Simulation summary

Q: What does r²SCAN+U give for Li2Fe3SbO8 (#186)?
A: The density is 4.87 g/cm³ and the energy above competing phases is 16 meV/atom.

Q: What does r²SCAN+rVV10 give for Ba8SiAs4Te4 (F-43m)?
A: The volume is 38 Å³/atom.

Task: estimate the r2SCAN result for MnZn (#98).
Answer: largest atomic moment 3.60 μB, magnetisation 0.00 T, size of the spin polarisation at Fermi level 0.0 % and lead of parallel spins over the best other order -92.5 meV per magnetic atom
In experiments on Mn0.50Zn0.50 (alloy, β1, CsCl type, Pm-3m), the ordered moment is 3.4 μB (for Mn, canted, total Mn moment, neutron diffraction).

Q: What does r²SCAN+D4 give for SiCl3F (Pnma)?
A: The net moment is 0.0 μB/atom.

Task: estimate the r²SCAN+rVV10 result for BaReO3Cl3 (#8).
Answer: theoretical least direct gap 2.76 eV

Task: estimate the PBE result for Sr2CaRuO6 (#14).
Answer: net moment 0.0 μB/atom

Task: estimate the r2SCAN result for Hf4Mn5Fe3 (#38).
Answer: density 10.56 g/cm³, energy above competing phases 38 meV/atom, cohesive energy 4.81 eV/atom and states at Fermi level 0.54 per eV per atom

Task: estimate the HSE06 result for ottemannite Sn2S3.
Answer: theoretical band gap 1.2 eV
Measurements on it find a band gap of 1.09 eV.

Q: What does r2SCAN give for FeCr3S6 (#11)?
A: The net moment is 0.4 μB/atom.

Task: estimate the r²SCAN+rVV10 result for Cs2PbHgTe4 (#121).
Answer: density 6.28 g/cm³, energy above competing phases 82 meV/atom and cohesive energy 2.58 eV/atom

Task: estimate the PBE result for FeVOF5 (P21).
Answer: largest atomic moment 3.67 μB, magnetisation 0.41 T, size of the spin polarisation at Fermi level 100 % and lead of parallel spins over the best other order 44 meV per magnetic atom

Task: estimate the r²SCAN+rVV10 result for alpha-Se2Br2.
Answer: energy of formation -0.1 eV/atom

Q: What does r2SCAN give for Y2PtSi3 (#191)?
A: The bulk modulus is 117 GPa.

Task: estimate the HSE06 result for NbVF6 (#225).
Answer: theoretical band gap 1.8 eV

Q: What does PBE give for KVN2 (#122)?
A: The energy of formation is -0.8 eV/atom.

Task: estimate the PBEsol result for Ag3Au5S4 (#166).
Answer: density 8.18 g/cm³